First-principles data

Formula & System & Theory & Remark & Result \\
\hline
loss of one Cl atom from adsorbed RuCl₂(CO)₃ to the Ru(0001) surface, leaving RuCl(CO)₃* and Cl*, at an aluminum precoverage of 13.8 atoms per nm² & in-plane cell area 1.02 nm² & harmonic transition-state theory on optB88-vdW//rev-vdW-DF2 & the same calculation in rev-vdW-DF2 missed its lab check on clean surfaces' barriers; may be too fast, as any rise to the separated fragments isn't counted & common logarithm of the reaction probability per molecule striking the surface from the gas at 300 °C 0.0 \\
reaction Rh(acac)(cod)* → Rh(CH3C(O)CHC(CH2)O)(cod)* + H* on Rh(211) precovered with 11.2 H per nm² & 1.78 nm² cell, acac: acetylacetonate, cod: 1,5-cyclooctadiene & harmonic transition-state theory on r2SCAN+rVV10//rev-vdW-DF2 & the same calculation in rev-vdW-DF2 missed its lab check on clean surfaces' barriers; any barrier to entering the layer is left out; the slab's lower magnetic state isn't used; may be too fast, as any rise to the separated fragments isn't counted & common logarithm of the reaction probability per surface collision from the gas phase at 300 °C, layer blocking not included 0.0 \\
the reaction N2H4* → NH2NH* + H* on Ir(211) precovered with 1.6 hfac per nm² & 1.82 nm² cell, hfac: hexafluoroacetylacetonate & harmonic transition-state theory on optB88-vdW//rev-vdW-DF2 & the same calculation in rev-vdW-DF2 missed its lab check on clean surfaces' barriers; any barrier to entering the layer is left out & common logarithm of the reaction probability per surface collision from the gas phase at 300 °C, layer blocking not included 0.0 \\
*N$_{2}$H$_{4}$ → *NH$_{2}$NH + *H on Mo(110) predosed with iodine to 6.2 atoms nm⁻² & cell cross-section 1.12 nm^2 & harmonic transition-state theory on optB88-vdW//rev-vdW-DF2 & the same calculation in rev-vdW-DF2 missed its lab check on clean surfaces' barriers; any barrier to entering the layer is left out & common logarithm of the reaction probability per surface collision from the gas phase at 300 °C, layer blocking not included -0.7 \\
surface reaction SiH$_{3}$N(CH$_{3}$)$_{2}$* → SiH$_{2}$N(CH$_{3}$)$_{2}$* + H* over CoSi(100) (Co/Si termination) at an acac coverage of 2.6 per nm² & 1.56 nm² cell, acac: acetylacetonate & harmonic transition-state theory on optB88-vdW//rev-vdW-DF2 & the same calculation in rev-vdW-DF2 missed its lab check on clean surfaces' barriers; any barrier to entering the layer is left out; may be too fast, as any rise to the separated fragments isn't counted & common logarithm of the reaction probability per surface collision from the gas phase at 300 °C, layer blocking not included -3.7 \\